Simulation summary

RuAl2 (space group I4/mmm), neutral Al-on-Ru antisite, 27-atom cell, Al-rich / SevenNet-l3i5 (machine-learned potential) / energy of formation: 0.29 eV
BaSrCa₈ (space group P4/m, #83), neutral H interstitial, relative to the pure elements, supercell of 30 atoms / PBE+D3(BJ) (remark: doubtful: it includes the strain energy of another functional's geometry) / energy of formation: -0.73 eV
Hf₃Ni₂Si₃ (space group Cmcm, #63), neutral Hf vacancy (16-fold site), relative to the pure elements, supercell of 48 atoms / r²SCAN+rVV10 (remark: doubtful: it includes the strain energy of another functional's geometry) / energy of formation: 4.07 eV
SnSb₂S₂Te₂ (space group R-3m, #166), neutral Sn antisite on the Te site, relative to the pure elements, supercell of 28 atoms / DFT (PBEsol) / energy of formation: -0.58 eV
Ni3S4 (space group I41/amd), neutral S-on-Ni antisite (4-fold site), 28-atom cell, S-rich / DFT-LDA (remark: doubtful: it includes the strain energy of another functional's geometry) / energy of formation: 0.92 eV
SnSi₃Ge₄ (space group I-42m, #121), neutral interstitial Ge, relative to the pure elements, supercell of 32 atoms / DFT (PBE) (remark: doubtful: it includes the strain energy of another functional's geometry) / energy of formation: 3.81 eV
WMoS₂Se₂ (space group Pm, #6), neutral W antisite on the Mo site (next to 1 S and 5 Se), relative to the pure elements, supercell of 24 atoms / SevenNet-l3i5+D3(BJ) (machine-learned potential) / energy of formation: 0.30 eV
ZrTiS2Se2 (space group P-3m1), neutral Se vacancy, 24-atom cell, from the pure elements / PBE+D3(BJ) / energy of formation: 2.84 eV
Si₂CGe (space group Pmm2, #25), neutral C antisite on the Si site (next to 2 Ge and 2 Si), relative to the pure elements, supercell of 32 atoms / DFT (PBE) / energy of formation: 0.01 eV
Pt2CuAl (space group P4/mmm), neutral Pt vacancy, 32-atom cell, from the pure elements / PET-OMat-S (machine-learned potential) / energy of formation: 1.97 eV
W₂MoN₃ (space group P-6m2, #187), neutral N vacancy (next to 6 W), relative to the pure elements, supercell of 24 atoms / r²SCAN+rVV10 (remark: doubtful: it includes the strain energy of another functional's geometry) / energy of formation: 0.56 eV
silver arsenide (Ag₃As) (space group P6₃/mmc, #194), neutral As vacancy, Ag-rich case, periodic cell with 24 atoms / r2SCAN meta-GGA / energy of formation: 0.85 eV